According to HSE06+D3(BJ), Ca6AsNSb2 in Fm-3m (remark: doubtful: it includes the strain energy of another functional's geometry) has a formation energy referenced to the Pm-3m phases of Ca3NSb and Ca3AsSb of -14.69 meV/atom.